With DFT (r2SCAN), we obtain for fluorine in an interstitial position neighboring a titanium dopant on a hafnium site in monoclinic HfO2 (space group P2_1/c) (charge -1) a net Bader charge of one oxygen atom located 2.8 Å from the centre of the defect of -1.28 e, a net Bader charge of one oxygen atom located 3.0 Å from the centre of the defect of -1.19 e, a net Bader charge of one oxygen atom located 3.1 Å from the centre of the defect of -1.35 e, a net Bader charge of one oxygen atom located 3.3 Å from the centre of the defect of -1.33 e, a net Bader charge of one oxygen atom located 3.4 Å from the centre of the defect of -1.33 e and an O Bader charge (mean of 2 atoms, 3.6 Å from defect centre) of -1.30 e.
With r2SCAN on r2SCAN+rVV10 geometries, we obtain for a surface O atom (bonded to 3 La, and to Al of the adsorbate; 0.3 Å below the adsorbate-free surface's top heavy atom) beside the adsorbed product of the step O-AlCl2* + H2O → O-AlCl(OH)* + HCl (earlier: AlCl3 monomer binds at O-H and loses Cl as HCl) on hydroxylated hexagonal La2O3(0001) (10.0 OH/nm²) (coverage 0.83 per nm²) (remark: one of several forms of this termination; the surface is metastable, as it has a lower form; the product may have lower forms) an O Bader charge (ground state) of -1.51 e.
With DFT (r2SCAN), we obtain for sodium in an interstitial position neighboring a tin dopant on a silicon site in quartz (SiO2) (space group P3_221) (charge +1) a net Bader charge of one oxygen atom located 1.3 Å from the centre of the defect of -1.47 e, a net Bader charge of one oxygen atom located 2.2 Å from the centre of the defect of -1.45 e, a net Bader charge of one oxygen atom located 2.4 Å from the centre of the defect of -1.43 e, a net Bader charge of one oxygen atom located 2.6 Å from the centre of the defect of -1.64 e, a net Bader charge of one silicon atom located 2.6 Å from the centre of the defect of 3.25 e and a net Bader charge of one oxygen atom located 2.9 Å from the centre of the defect of -1.64 e.